Computed values

With HSE12s, we obtain for strontium-site sodium in AlGa$_2$Pt$_4$Sr [R-3m, No. 166] (1 in every 4 substituted) a density of states N(E) averaged over approximately E$_F$ ± 0.4 eV of 0.308 states/eV per atom.
With HSE, we obtain for IrCeSr$_2$O$_6$ [P2$_1$/c, No. 14] a density of states N(E) averaged over approximately E$_F$ ± 0.4 eV of 0.012 states/eV per atom.
With HSE, we obtain for NbBaP$_2$O$_8$ [C2/m, No. 12] a density of states N(E) averaged over approximately E$_F$ ± 0.4 eV of 0.176 states/eV per atom.
With MS-PBEl, we obtain for Cu$_{19}$Pd [P4/mmm, No. 123] a density of states N(E) averaged over approximately E$_F$ ± 0.4 eV of 0.308 states/eV per atom.
Calculations on NbTa$_5$As$_3$P$_3$ [P3m1, No. 156] with r2SCAN+SOC yield a density of states N(E) averaged over approximately E$_F$ ± 0.4 eV of 0.175 states/eV per atom.
Calculations on Si$_6$C$_5$Ge [Pm, No. 6] with DFT-LDA yield a density of states N(E) averaged over approximately E$_F$ ± 0.4 eV of 0.089 states/eV per atom.
Calculations on Al$_3$CuNiPt [P3m1, No. 156] with HISS yield a density of states N(E) averaged over approximately E$_F$ ± 0.4 eV of 0.201 states/eV per atom.
With HSE06+D3(BJ), we obtain for zirconium-site bismuth (site 2 of 3) in Zr$_3$S$_2$Te$_4$ [P3m1, No. 156] (1 in every 12 substituted) a density of states N(E) averaged over approximately E$_F$ ± 0.4 eV of 0.147 states/eV per atom.
Calculations on a neutral Ni vacancy (9-fold site) in Pt3Ni3Ge4 [Amm2] (30-atom cell) with AM05 yield a density of states N(E) averaged over approximately E$_F$ ± 0.4 eV of 0.416 states/eV per atom.
Calculations on Co$_6$TiTa [Cmmm, No. 65] with GGA-PBEsol yield a density of states N(E) averaged over approximately E$_F$ ± 0.4 eV of 1.265 states/eV per atom, a DOS spin polarization near E$_F$ of -36.50 %, a largest on-site spin moment of 1.037 μ_B and an energy of mixing ΔE$_{mix}$ (reference states: TiCo$_3$ and TaCo$_3$, both in space group I4/mmm) of 2.781 meV per atom.
With r²SCAN, we obtain for the neutral hydrogen interstitial in Sn$_5$Si$_2$Ge$_7$ [R3m, No. 160] (42 atoms/cell) a density of states N(E) averaged over approximately E$_F$ ± 0.4 eV of 0.127 states/eV per atom.
Calculations on silicon-site aluminum in Hf$_2$ScSi$_2$ [P4/mbm, No. 127] (1 in every 12 substituted) with HSE yield a density of states N(E) averaged over approximately E$_F$ ± 0.4 eV of 0.639 states/eV per atom.
Calculations on a neutral Ge vacancy in Si3C2Ge [P-4m2] (48-atom cell) with r²SCAN (remark: doubtful) yield a density of states N(E) averaged over approximately E$_F$ ± 0.4 eV of 0.154 states/eV per atom.
With rMGGAC, we obtain for PdAu12Ag3 [P4/mmm] a density of states N(E) averaged over approximately E$_F$ ± 0.4 eV of 0.289 states/eV per atom.
Calculations on BiSc$_4$As$_2$ [P2$_1$/m, No. 11] with optB86b-vdW yield a density of states N(E) averaged over approximately E$_F$ ± 0.4 eV of 0.658 states/eV per atom.
Calculations on B substituting for C (site 6 of 7) in Hf3Ta4C7 [Cm] (1 in 21) with HSE yield a density of states N(E) averaged over approximately E$_F$ ± 0.4 eV of 0.201 states/eV per atom.
With GGA-PBEsol, we obtain for Sc6IrRh3Cu2 [Cm] a density of states N(E) averaged over approximately E$_F$ ± 0.4 eV of 0.577 states/eV per atom and an energy of mixing ΔE$_{mix}$ (reference states: Sc$_3$Ir$_2$Cu and Sc$_3$Rh$_2$Cu, both in space group Cmmm) of -2.797 meV per atom.
Calculations on aluminum-site mercury in AlCuRh$_2$ [P4/mmm, No. 123] (1 in every 8 substituted) with AM05 yield a density of states N(E) averaged over approximately E$_F$ ± 0.4 eV of 0.882 states/eV per atom.
With DFT-LDA, we obtain for arsenic-site sulfur (site 2 of 3) in In$_6$As$_5$Sb [P-1, No. 2] (1 in every 10 substituted) a density of states N(E) averaged over approximately E$_F$ ± 0.4 eV of 0.452 states/eV per atom.
With TM, we obtain for aluminum-site gallium (next to 9 Al and 3 Ni) in AlNi [P-3m1, No. 164] (1 in every 27 substituted) a density of states N(E) averaged over approximately E$_F$ ± 0.4 eV of 0.937 states/eV per atom.
Calculations on RhMo$_2$Ti$_3$ [P4/mmm, No. 123] with DFT-LDA yield a density of states N(E) averaged over approximately E$_F$ ± 0.4 eV of 1.031 states/eV per atom.
Calculations on vanadium-site gold (12-fold site) in V$_5$Se$_4$ [I4/m, No. 87] (1 in every 15 substituted) with HSE yield a density of states N(E) averaged over approximately E$_F$ ± 0.4 eV of 0.470 states/eV per atom.
Calculations on a neutral missing zinc atom in GaZn$_2$ [I4/mmm, No. 139] (27 atoms/cell) with HSE (remark: doubtful) yield a density of states N(E) averaged over approximately E$_F$ ± 0.4 eV of 0.226 states/eV per atom.
Calculations on tin-site aluminum (next to 6 Pd and 3 Pt) in SnPtPd [P-62m, No. 189] (1 in every 9 substituted) with r2SCAN+SOC yield a density of states N(E) averaged over approximately E$_F$ ± 0.4 eV of 0.261 states/eV per atom.
Calculations on Cu$_3$Ag$_2$Co$_3$ [P3m1, No. 156] with GGA-PBEsol yield a density of states N(E) averaged over approximately E$_F$ ± 0.4 eV of 0.712 states/eV per atom, a DOS spin polarization near E$_F$ of -53.40 % and a largest on-site spin moment of 1.639 μ_B.
Calculations on palladium-site gold in B2 AlPd [Pm-3m, No. 221] (1 in every 16 substituted) with r²SCAN yield a density of states N(E) averaged over approximately E$_F$ ± 0.4 eV of 0.313 states/eV per atom.
With r2SCAN+rVV10, we obtain for iron-site cobalt in FeLaCN [P4/nmm, No. 129] (1 in every 8 substituted) a density of states N(E) averaged over approximately E$_F$ ± 0.4 eV of 0.343 states/eV per atom.
With r²SCAN, we obtain for a neutral missing cobalt atom (site 2 of 6) in Co$_8$MoNb$_3$ [Cm, No. 8] (36 atoms/cell) a density of states N(E) averaged over approximately E$_F$ ± 0.4 eV of 1.360 states/eV per atom.
Calculations on Fe substituting for Co (site 1 of 3) in Co2Pt3Ni [P4/mmm] (25% Fe) with OFR2 yield a density of states N(E) averaged over approximately E$_F$ ± 0.4 eV of 1.124 states/eV per atom, a DOS spin polarization near E$_F$ of -40.52 %, a net magnetic moment of the simulation cell (spin only) of 11.8 μ_B and a largest on-site spin moment of 2.975 μ_B.
Calculations on Ag$_3$Ge [P6$_3$/mmc, No. 194] with r²SCAN yield a density of states N(E) averaged over approximately E$_F$ ± 0.4 eV of 0.266 states/eV per atom.
With r²SCAN, we obtain for Pa3As4 [I-43d] a density of states N(E) averaged over approximately E$_F$ ± 0.4 eV of 1.683 states/eV per atom.
Calculations on molybdenum-site potassium (site 1 of 2) in MoN [P6$_3$/mmc, No. 194] (1 in every 16 substituted) with HSE yield a density of states N(E) averaged over approximately E$_F$ ± 0.4 eV of 0.276 states/eV per atom.